Computed values

Compound  Space group  System  Functional  Remark  Highest optical phonon frequency at Γ [cm^-1]
GeTi₂  P6₃/mmc, no. 194  -  DFT-r2SCAN  without LO-TO splitting  313
Ga₃InN₄  R3m, no. 160  -  r2SCAN+D3(BJ)-ATM  without LO-TO splitting  735
ZrVSe2Te2  P2/m  -  r2SCAN+rVV10  without LO-TO splitting  254
S₆SnTiZr  Cm, no. 8  -0.8% biaxial strain in the (001) plane  rVV10  without LO-TO splitting  344
RuV₄W  Cmmm, no. 65  -  DFT-r2SCAN  without LO-TO splitting  341
tin(II) iodide (SnI₂)  R3̄m, no. 166  -  rev-vdW-DF2  without LO-TO splitting  135
AgMgZn₂  Cmmm, no. 65  -  MACE-MPA-0 (machine-learned potential)  without LO-TO splitting  236
CHfNTi  Pmma, no. 51  -  PET-MAD-S 1.6 (machine-learned potential)  without LO-TO splitting  783
barium hexafluoroplumbate (BaPbF₆)  R3̄m, no. 166  on the lattice of BaSnF6  DFT-r2SCAN  without LO-TO splitting  552
Co₅Ti  P6̄2m, no. 189  -  DFT-r2SCAN  doubtful; without LO-TO splitting  266
AgLu₂Sc₃Se₈  R3m, no. 160  -  DFT-r2SCAN  without LO-TO splitting  282
ZrNbAlC  P63mc  -  MACE-MPA-0 (machine-learned potential)  without LO-TO splitting  509
InO₆V₃  R3, no. 146  -  DFT-r2SCAN  without LO-TO splitting  605
NiPdZn2As2  P-4m2  -0.75% uniaxial strain along [100]  DFT-r2SCAN  without LO-TO splitting  234
Na2MgSnSe4  I-4  -  DFT-r2SCAN  without LO-TO splitting  296
AlIn₂Sb₃  I4̄m2, no. 119  -  DFT-PBEsol  without LO-TO splitting  305